First-principles data

We ran r2SCAN+rVV10 on a (001)-oriented GaHg$_{2}$CuTe$_{4}$ surface (I$\bar{4}$2m, #121) and found that its surface energy is 0.32 J/m².
When La4GeTe3 (Cmmm) (wavelength: 633, thickness: 10) is calculated with DFT (PBEsol), the yellowness b* is 2, the chroma C* is 2, the share of sunlight that a flat surface absorbs is 63 %, the transmittance of daylight through a film 10 nm thick is 49 %, the width of the hyperbolic range of photon energy is 0.00 eV and the contrast of the reflectance between polarisations at 633 nm is 4 points.
When Cu$_{2}$LiPS$_{4}$ (I$\bar{4}$2m, #121) is calculated with Boltzmann equation in r2SCAN, the ratio of the best direction's lattice thermal conductivity to the worst's at 300 K by the Boltzmann equation in r2SCAN is 1.12, the lattice thermal conductivity in its worst direction at 300 K by the Boltzmann equation in r2SCAN is 4.79 W/(m K), the mean width of the phonons, as a share of their frequency, in r2SCAN at 300 K is 3.6 % and the mean lattice thermal conductivity at 300 K by the Boltzmann equation in r2SCAN is 4.98 W/(m K).
We ran r2SCAN, for the best-conducting or the mean polarisation on HoRuGa3 (Pm-3m) (remark: above a zero of ε1 at 0.94 eV that is too damped to count) and found that its energy of the lowest plasmon for the best-conducting or the mean polarisation is 16.91 eV.
We ran r2SCAN+U on FeMgSiO$_{4}$ olivine and found that its density is 3.81 g/cm³ and its energy above competing phases is 0 meV/atom.
We ran DD-r2SCANH with spin-orbit coupling on gahnite (Al$_{2}$ZnO$_{4}$) and found that its calculated band gap is 7.75 eV.
When VLi$_{2}$SiO$_{5}$ (P4/nmm, #129) is calculated with r2SCAN+U, with HSE06's ε∞, the highest vibration at Γ, with the longitudinal shift is 1064 cm⁻¹ and the polar coupling factor 1/ε∞ − 1/ε0 is 0.229.
We ran AMSET without the carriers' screening of phonons (r2SCAN's bands fitted to HSE06's, with spin-orbit coupling) on SiTeS (P$\bar{1}$, #2) (temperature: 600, bands: hse06, carriers: electrons, doping: 19) and found that its Seebeck coefficient with 10¹⁹ electrons per cm³ at 600 K by AMSET is -465 μV/K, its peak power factor with electrons at 600 K by AMSET is 11.4 μW/(cm K²), its peak power factor with electrons at 600 K by AMSET along the best axis is 20.2 μW/(cm K²), its ratio of the best axis's peak power factor with electrons at 600 K by AMSET to the worst axis's at that doping is 29.4 and its peak figure of merit with electrons at 600 K for an assumed lattice is 0.54.
We ran r2SCAN meta-GGA on ZrNbBe2 (Amm2) and found that its calculated band gap is 0.00 eV.
When SiSe (Cmcm, #63) is calculated with B3LYP, of the electrons alone, at long wavelengths, the birefringence is 0.791 and the refractive index is 1.926.
We ran r2SCAN+rVV10 on Bi$_{4}$Rb$_{2}$Se$_{7}$ (P2$_{1}$/m, #11) and found that its density is 6.26 g/cm³, its energy above competing phases is 3 meV/atom and its cohesive energy is 3.11 eV/atom.
When CoCuAg$_{2}$O$_{4}$ (P2/m, #10) (non-spin-polarized) is calculated with r2SCAN+U+rVV10, the volume is 11.2 Å³ per atom.